First-principles data

MgAg2Se4 (I41/a) by DFT-r2SCAN (remark: doubtful: two programs disagree under PBEsol) => lattice constant c 12.54 Å
SbRh3 (Pm-3m, #221) by PBEsol+SOC => density of states within about 0.2 eV of the Fermi level 0.622 states/eV per atom, mean Fermi velocity 3.061 10⁵ m/s